Formula  Space group  Case  Functional  Remark  Result  experimental value
PbSn4Te5  No. 12  -  r2SCAN meta-GGA  doubtful: the gap is so narrow that the bands may be inverted  hole mass (harmonic mean over directions) 0.042 m_e  -
Ca2GeTe2F2  P-4m2  -  DFT (PBEsol)  -  theoretical smallest direct gap 1.520 eV  -
Zn2IBr3  P-4m2  -  r2SCAN meta-GGA  -  formation energy -0.42 eV per atom  -
ScZnAlO4  No. 160  -  r2SCAN meta-GGA  -  volume 10.8 Å³ per atom  -
ordered Sr0.5Ca0.5O  No. 141  +3% axial strain in the [110] direction  r2SCAN meta-GGA  -  mean transverse strain -0.677 %  -
HfSnS2Se2  No. 164  -1.5% biaxial strain in (0001), no Poisson relaxation  PBE0  -  theoretical smallest direct gap 2.365 eV  -
ordered PdS0.5Se0.5  No. 115  -  DFT (PBEsol)  -  theoretical band gap 0.00 eV  -
ZrTi2Ni3Si3  No. 156  (0001) plane strained biaxially by -1.5%  LC-ωPBE  -  theoretical band gap 4.90 eV  -
In5GaAs2P2Sb2  No. 5  -  N12  -  formation energy -0.11 eV per atom  -
ZrFe2Ga  Fm-3m  -  DFT (PBEsol)  -  theoretical band gap 0.00 eV  -
MgZnO2  R-3m  -  DFT (PBEsol)  -  theoretical band gap 2.60 eV  Mg0.5Zn0.5O (alloy): band gap = 4.5 eV (film, metastable solid solution)
Zn5S3SeTe  R3m  -1.5% biaxial strain in the (10-10) plane  DFT (PBEsol)  -  volume 21.1 Å³ per atom  -